DFT results

Calculations on the NbN/Zn0.67Mg0.33O/NbN stack in short circuit ((0001)-oriented wurtzite film, Nb-terminated (111) electrodes) (single-domain film of 8 cation layers, zigzag-chain ordering of the minority cation, NaCl-type NbN coherently strained to the film) with PBEsol with a finer k-mesh on r2SCAN+rVV10 geometries (remark: the same calculation in HSE06 missed its lab check; an interface reacted; carriers spilled into the film in r2SCAN+rVV10, so barriers and fields reflect a pinned band edge, not the interface) yield an electron SBH at the interface on the tail side of the polarization vector of -0.21 eV, a Schottky barrier for electrons Φ_Bn (P toward the contact) of -0.83 eV, a hole injection barrier at the electrode from which the polarization points away of 1.85 eV and a hole barrier height for polarization directed toward the interface of 2.48 eV.

Calculations on a shorted capacitor of wurtzite Al0.67Sc0.33N (0001) on Pt(111) and under Ti-ended TiN(111) (8 cation planes thick, ordered alloy with zigzag chains of the rarer cation, fcc Pt and rock-salt TiN strained to fit the film, abrupt single-domain model, polarized away from the top interface) with LDA on r2SCAN+rVV10 geometries (remark: the same calculation in HSE06 missed its lab check; the top electrode is strained by up to 5.6%) yield an electron SBH at the interface on the tail side of the polarization vector of 0.50 eV, a Schottky barrier for electrons Φ_Bn (P toward the contact) of 1.87 eV, a hole injection barrier at the electrode from which the polarization points away of 2.39 eV and a hole barrier height for polarization directed toward the interface of 1.01 eV.

Calculations on a shorted capacitor of polar (Pca21) Hf0.5Zr0.5O2 (001) between W(110) electrodes (8 cation planes thick, ordered alloy, bcc W strained to fit the film, abrupt single-domain model, polarization counted from cubic fluorite, with 1/2 N added for each outermost cation at its top interface, polarized away from the top interface) with PBEsol with a finer k-mesh on r2SCAN+rVV10 geometries (remark: the same calculation in HSE06 missed its lab check) yield an electron SBH at the interface on the tail side of the polarization vector of 1.54 eV, a Schottky barrier for electrons Φ_Bn (P toward the contact) of 1.64 eV, a hole injection barrier at the electrode from which the polarization points away of 2.52 eV and a hole barrier height for polarization directed toward the interface of 2.41 eV.

Calculations on a shorted capacitor of tetragonal (P4mm) KNbO3 (001) between Pd(001) electrodes (16 cation planes thick, ending in NbO2 below and KO above, fcc Pd strained to fit the film, abrupt single-domain model, polarized toward the top interface) with RPBE on r2SCAN+rVV10 geometries (remark: the same calculation in HSE06 missed its lab check; carriers spilled into the film in r2SCAN+rVV10, so barriers and fields reflect a pinned band edge, not the interface) yield an electron SBH at the interface on the tail side of the polarization vector of -0.11 eV, a Schottky barrier for electrons Φ_Bn (P toward the contact) of 0.38 eV, a hole injection barrier at the electrode from which the polarization points away of 1.76 eV and a hole barrier height for polarization directed toward the interface of 1.27 eV.

Calculations on a shorted capacitor of polar (Pca21) Hf0.5Zr0.5O2 (001) between VO2-ended SrVO3(001) electrodes (8 cation planes thick, ordered alloy, cubic perovskite SrVO3 strained to fit the film, abrupt single-domain model, polarization counted from cubic fluorite) with r2SCAN+rVV10 (remark: the same calculation in HSE06 missed its lab check; the electrode is strained by up to 6.8%; an electrode reconstructed; sensitive to spin) yield an electron SBH at the interface on the tail side of the polarization vector of 2.66 eV, a Schottky barrier for electrons Φ_Bn (P toward the contact) of 2.71 eV, a hole injection barrier at the electrode from which the polarization points away of 1.95 eV and a hole barrier height for polarization directed toward the interface of 1.90 eV.

With HSE06 band edges on the r2SCAN+rVV10 line-up, we obtain for a short-circuited Ru(0001)/Hf0.5Zr0.5O2(001)/Ru(0001) capacitor with a monoclinic (P21/c) film (8 cation planes thick, ordered alloy, clamped to the polar phase's lattice, twofold axis a along the polar phase's long axis, hcp Ru strained to fit the film, abrupt single-domain model) (remark: this method missed its lab check; the electrode is strained by up to 5.9%) a Schottky barrier for electrons, averaged over the two electrodes of 1.65 eV and a (Φ_p,top + Φ_p,bottom)/2 of 3.80 eV.

Calculations on a shorted capacitor of tetragonal (P4mm) BaTiO3 (001) between Au(001) electrodes (16 cation planes thick, ending in TiO2 below and BaO above, fcc Au strained to fit the film, abrupt single-domain model, polarized toward the top interface) with PBEsol on r2SCAN+rVV10 geometries (remark: the same calculation in HSE06 missed its lab check; sensitive to the k-mesh; a band edge is near the Fermi level in r2SCAN+rVV10, so carriers may spill into the film) yield an electron SBH at the interface on the tail side of the polarization vector of 0.11 eV, a Schottky barrier for electrons Φ_Bn (P toward the contact) of 0.27 eV, a hole injection barrier at the electrode from which the polarization points away of 1.72 eV and a hole barrier height for polarization directed toward the interface of 1.56 eV.

Calculations on a shorted capacitor of monoclinic (P21/c) Hf0.5Zr0.5O2 (001) between Mo(110) electrodes (8 cation planes thick, ordered alloy, clamped to the polar phase's lattice, twofold axis a along the polar phase's long axis, bcc Mo strained to fit the film, abrupt single-domain model) with LDA on r2SCAN+rVV10 geometries (remark: the same calculation in HSE06 missed its lab check) yield a Schottky barrier for electrons, averaged over the two electrodes of 0.78 eV and a (Φ_p,top + Φ_p,bottom)/2 of 2.95 eV.

Calculations on an MFM capacitor at 0 V (ferroelectric: tetragonal P4mm BaTiO3 (001), both electrodes: Rh (001)) (16 cation-containing layers, TiO2/BaO lower/upper terminations, face-centred cubic Rh strained into registry with the film, atomically abrupt, monodomain, after spontaneous down-to-up polarization reversal) with TASK on r2SCAN+rVV10 geometries (remark: the same calculation in HSE06 missed its lab check) yield an electron SBH at the interface on the tail side of the polarization vector of 0.63 eV, a Schottky barrier for electrons Φ_Bn (P toward the contact) of 0.91 eV, a hole injection barrier at the electrode from which the polarization points away of 2.00 eV and a hole barrier height for polarization directed toward the interface of 1.72 eV.

Calculations on the VN(111)/Pca2_1-Hf0.5Zr0.5O2(111)/VN(111) junction in short circuit with N termination of both electrodes (6 cation monolayers, chemically ordered, rocksalt VN epitaxially strained to the ferroelectric, atomically sharp interfaces, monodomain, P referenced to the Fm-3m fluorite phase) with spin-polarized r2SCAN+rVV10 on geometries relaxed without spin (remark: the same calculation in HSE06 missed its lab check; the electrode is strained by up to 6.9%; an electrode reconstructed) yield an electron SBH at the interface on the tail side of the polarization vector of 1.68 eV, a Schottky barrier for electrons Φ_Bn (P toward the contact) of 1.52 eV, a hole injection barrier at the electrode from which the polarization points away of 2.90 eV and a hole barrier height for polarization directed toward the interface of 3.06 eV.

With PBEsol on r2SCAN+rVV10 geometries, we obtain for a (001)-oriented ferroelectric KNbO3 film (P4mm) sandwiched between short-circuited TiC(001) electrodes (17 cation planes thick, ending in NbO2, rock-salt TiC strained to fit the film, abrupt single-domain model) (remark: the same calculation in HSE06 missed its lab check; the electrode is strained by up to 8.1%; sensitive to the k-mesh; carriers spilled into the film in r2SCAN+rVV10, so barriers and fields reflect a pinned band edge, not the interface) an electron SBH at the interface on the tail side of the polarization vector of -0.15 eV, a Schottky barrier for electrons Φ_Bn (P toward the contact) of -0.46 eV, a hole injection barrier at the electrode from which the polarization points away of 1.70 eV and a hole barrier height for polarization directed toward the interface of 2.00 eV.

Calculations on an MFM capacitor at 0 V (ferroelectric: tetragonal P4mm PbZr0.5Ti0.5O3 (001), both electrodes: Cu (001)) (17 cation planes thick, ending in (Zr,Ti)O2, ordered alloy, fcc Cu strained to fit the film, abrupt single-domain model) with PBEsol on r2SCAN+rVV10 geometries (remark: the same calculation in HSE06 missed its lab check; a band edge may be pinned at the Fermi level) yield an electron SBH at the interface on the tail side of the polarization vector of 1.17 eV, a Schottky barrier for electrons Φ_Bn (P toward the contact) of 0.15 eV, a hole injection barrier at the electrode from which the polarization points away of 1.24 eV and a hole barrier height for polarization directed toward the interface of 2.25 eV.

With LDA on r2SCAN+rVV10 geometries, we obtain for an MFM capacitor at 0 V (ferroelectric: tetragonal P4mm PbTiO3 (001), both electrodes: V (001)) (thickness 17 cation planes, terminated by PbO, body-centered cubic vanadium strained to match the ferroelectric, abrupt junctions, single-domain state) (remark: the same calculation in HSE06 missed its lab check; the electrode is strained by up to 7.9%; carriers spilled into the film in r2SCAN+rVV10, so barriers and fields reflect a pinned band edge, not the interface) an electron SBH at the interface on the tail side of the polarization vector of 0.00 eV, a Schottky barrier for electrons Φ_Bn (P toward the contact) of 0.03 eV, a hole injection barrier at the electrode from which the polarization points away of 1.66 eV and a hole barrier height for polarization directed toward the interface of 1.64 eV.

With LDA on r2SCAN+rVV10 geometries, we obtain for an MFM capacitor at 0 V (ferroelectric: tetragonal P4mm BaTiO3 (001), both electrodes: V (001)) (16 cation planes thick, ending in TiO2 below and BaO above, bcc V strained to fit the film, abrupt single-domain model, polarized away from the top interface) (remark: the same calculation in HSE06 missed its lab check; the electrode is strained by up to 5.9%; carriers spilled into the film in r2SCAN+rVV10, so barriers and fields reflect a pinned band edge, not the interface) an electron SBH at the interface on the tail side of the polarization vector of -0.42 eV, a Schottky barrier for electrons Φ_Bn (P toward the contact) of -0.06 eV, a hole injection barrier at the electrode from which the polarization points away of 2.20 eV and a hole barrier height for polarization directed toward the interface of 1.84 eV.

With HSE06 band edges on the r2SCAN+rVV10 line-up, we obtain for a shorted capacitor of wurtzite AlN (0001) between Ta-ended TaC(111) electrodes (8 cation planes thick, rock-salt TaC strained to fit the film, abrupt single-domain model) (remark: this method missed its lab check) an electron SBH at the interface on the tail side of the polarization vector of 2.77 eV, a Schottky barrier for electrons Φ_Bn (P toward the contact) of 1.90 eV, a hole injection barrier at the electrode from which the polarization points away of 2.87 eV and a hole barrier height for polarization directed toward the interface of 3.75 eV.

Calculations on a short-circuited WN(0001)/ZrO2(001)/WN(0001) capacitor with a polar Pca2_1 film and N-terminated electrodes (8 cation layers thick, NiAs-type WN strained to match the film, abrupt interfaces, single domain, polarization referenced to cubic fluorite) with PBEsol with a finer k-mesh on r2SCAN+rVV10 geometries (remark: the same calculation in HSE06 missed its lab check; the electrode is strained by up to 6.8%; an electrode reconstructed) yield an electron SBH at the interface on the tail side of the polarization vector of 1.10 eV, a Schottky barrier for electrons Φ_Bn (P toward the contact) of 2.62 eV, a hole injection barrier at the electrode from which the polarization points away of 2.78 eV and a hole barrier height for polarization directed toward the interface of 1.26 eV.